formula  space group  case  functional  remark  result
solid Mg2(hmds)2(C7H12N3)2 (C7H12N3 has SMILES C1CN=C2[N-]CCCN2C1)  -  molecular crystal, space group Pbca, 4 formula units per primitive cell, an ordered model of a disordered crystal  rev-vdW-DF2  -  density ρ 1.188 g cm⁻³; shortest of the three unit-cell edge lengths 12.179 Å; intermediate lattice parameter 16.606 Å; longest unit-cell edge 17.852 Å
interstitial Ti in amorphous Al$_2$O$_3$  -  in charge state +4, E$_F$ = (E$_{VBM}$ + E$_{CBM}$)/2, averaged over the most favourable site per cell  PBEsol on r2SCAN geometries  not checked against measurements; a learned potential made the glass  solution energy with bulk titanium as the reference state -0.81 eV; solution energy relative to a free Ti atom -6.64 eV
amorphous In-Ga oxide (In:Ga = 1:5)  -  In atom (bonded to 6 O at 2.08 to 2.28 Å), defect-free, quenched sample 7  HSE06 on r2SCAN geometries  such values missed their lab check, which had only other elements; a learned potential made the glass  nuclear quadrupole interaction constant C_Q(¹¹⁵In) 109 MHz
a single W adatom on TiN(111), with a full layer of NH in the places of the next N  -  -  r2SCAN+rVV10  an idealized termination  minimum adatom–H distance at the TS of the lowest-barrier hop 1.91 Å; saddle-point height over the outermost atom of the clean surface, lowest-energy hopping path -0.08 Å; Bader charge at the transition state of the lowest-barrier hop 1.19 e; magnitude of the adatom's Hirshfeld spin moment at the transition state of the lowest-barrier hop 0.00 μ_B
α-cristobalite SiO$_2$(101) with a single-silanol density of 4.9 nm⁻²  -  loss peak (mostly the O-H stretch of weakly hydrogen-bonded OH bonded to Si) in the infrared difference spectrum (after less before, reacting groups only, field normal to the surface, 20 cm-1 line width) of the step O-SiMe3* + ZrCp(NMe2)3 → O-Zr(C5H5)(NMe2)2* + SiMe3(NMe2) (earlier: SiMe3(NMe2) binds at O-H and loses NMe2 as HNMe2), A$_{cell}$ = 1.6 nm²  r2SCAN+rVV10  not checked against measurements; the product may have lower forms  per-cell reduction in infrared intensity I$_{IR}$, from peak height as a single-line equivalent 17 km/mol
amorphous 1:1:2 indium-gallium-zinc oxide  -  O atom (bonded to 2 In and 2 Zn at 2.01 to 2.28 Å), sample 8, generated by quenching, no defect introduced  HSE06 on r2SCAN geometries  such values missed their lab check; a learned potential made the glass  ¹⁷O quadrupolar coupling constant C_Q -4.65 MHz
IrAl  #221  diffusion of interstitial He, highest saddle point along the three-dimensional migration path, He adjacent to 2 Al and 2 Ir  r2SCAN meta-GGA  the real crystal is probably full of vacancies, unlike this ideal one; rough, from a coarse k-mesh  relaxation volume 9.3 Å^3
dissociation step *SiH(CH$_3$)$_3$ → *SiH(CH$_3$)$_2$ + *CH$_3$ on Cl/Ir(111) with 7.8 Cl atoms per nm² already on the surface  -  lateral cell area: 1.03 nm²  harmonic transition-state theory on RPBE//rev-vdW-DF2  the saddle has no imaginary mode on a rigid slab; the layer rearranges into a higher form than its reference, and a lower one may exist; the search may have missed a lower arrangement of the layer; the saddle is mainly another motion than the bond's breaking; may be too fast, as any rise to the separated fragments isn't counted; the reactant is unbound in this method, so this means little  log10 of the forward rate constant in s⁻¹ at 200 °C -31.0; log10 of the forward rate constant in s⁻¹ at 300 °C -23.8; log10 of the forward rate constant in s⁻¹ at 400 °C -18.7
TiB$_2$  #191  vacancy-mediated migration of Hf, Ti-site species + V_Ti pair, chemical-potential range cut off by elemental precipitation or spontaneous vacancies, stability against other compounds not imposed  RPBE on r2SCAN geometries  the same calculation in r2SCAN missed its lab check; may not be converged with the cell's size; diffusion in real samples may be far faster  Ti-rich activation energy for diffusion via equilibrium vacancies 11.22 eV; B-rich activation energy for diffusion via equilibrium vacancies 8.11 eV
Zn4SeS3  P-43m  interstitial Al, an ordered alloy  DD-RSH-CAM  a lower state may be missing; a charge may not be stable; the guest may have taken a host atom's site; this method missed its lab check  triple donor level (+2/+3) above E$_v$ 2.17 eV; triple donor level (+2/+3) below E$_c$ 1.54 eV; double donor level (+1/+2) above E$_v$ 2.28 eV; double donor level (+1/+2) below E$_c$ 1.43 eV
MoH2(EtCp)2 adsorbed on Mo(110) precovered with 9.1 O per nm²  -  lateral cell area: 1.75 nm²  r2SCAN+rVV10//rev-vdW-DF2  the same calculation in rev-vdW-DF2 missed its lab check on clean surfaces; an adsorbate's ring lies on the surface, and has nearly left its metal  adsorption energy E$_{ads}$ (negative = bound) -3.95 eV
free-standing (111) slab of monoclinic (P21/c) ZrO$_2$ with 6 cation layers  -  unpassivated slab, 1 Si in place of Zr per 49 Å² in-plane cell, dopants in the innermost layers  r2SCAN on r2SCAN+rVV10 geometries  not checked against measurements  Si substitution energy referenced to α-cristobalite (taken up) and monoclinic ZrO$_2$ (given off) 2.110 eV per Si; absolute change in vacuum-level offset upon doping 0.42 eV
a free-standing (101) film of 8 cation layers cut from polar orthorhombic (Pca21) HfO2  -  polar axis c, with 1 × (O²⁻ added on the positive face and O²⁻ taken off on the negative face) per 36 Å² cell  r2SCAN+rVV10  not checked against measurements; the bare film is only metastable  ionisation energy minus that of the adsorbate-free film (taken from the bulk valence band edge, mean of both sides) -0.66 eV
B1 MgO  -  Sc$_{\mathrm{Mg}}$–V$_{\mathrm{Mg}}$, minimum-energy configuration at every charge state  r2SCAN meta-GGA  the supercell may bias an open shell's anisotropy; not checked against measurements  lowest eigenvalue of the elastic dipole tensor in charge state +1, with the Fermi level at the VBM (positive for lattice expansion) 3.4 eV; intermediate principal value of the elastic dipole tensor (positive = expansive) for charge state +1, Fermi level at the VBM 4.7 eV; largest principal value of the elastic dipole tensor in charge state +1 with the Fermi level at the VBM (positive for lattice expansion) 5.5 eV
non-crystalline InGaZnO$_4$ formed by cooling at 270 kelvin per picosecond  -  In atom (bonded to 6 O; 3.12 Å from the defect) at an O vacancy with one H 2.7 Å away (charge -1; as H on metal; the missing O was bonded to 1 In, 1 Ga and 1 Zn; the metals nearest to the vacant site are In at 1.3 Å, Ga at 1.6 Å, Zn at 2.7 Å, In at 3.1 Å and Ga at 3.4 Å)  HSE06 on r2SCAN geometries  such values missed their lab check, which had only other elements; a learned potential made the glass; metals trap two of the electrons, and in HSE06 such forms are almost never as stable as charge +1  nuclear quadrupole interaction constant C_Q(¹¹⁵In) 199 MHz
A-type La$_2$O$_3$  -  Cu$_{\mathrm{La}}$, μ$_{tot}$(q = +2) = 2 μB, μ$_{tot}$(q = +1) = 1 μB  HISS  it has rearranged away from the named sites; the same atoms are lower as another defect; the host also self-traps holes; such values missed their lab check  vertical valence-band-to-defect transition energy, initial charge +2 2.31 eV